compound & space group & system & functional & result \\
\hline
NaGdSe2 & R-3m & (11-20) surface, 8.3 Å film & HSE & ionization energy 5.30 eV \\
PbSnBeMgAs4 & I-4 & - & mBEEF & volume 25.4 Å³/atom \\